Q: What does DFT-LDA give for GaFeCr2N (#123)?
A: The bulk modulus B_0 is 275 GPa.

Task: estimate the SevenNet-l3i5 (machine-learned potential) result for BiSrCs (#129) (under an applied pressure of 3 GPa).
Answer: bulk modulus B_0 21 GPa

Task: estimate the PET-OMat-S (machine-learned potential) result for inverse perovskite SnSr3O.
Answer: bulk modulus B_0 43 GPa

Q: What does r2SCAN meta-GGA give for Al5Cu4Ir (#12)?
A: The bulk modulus B_0 is 140 GPa.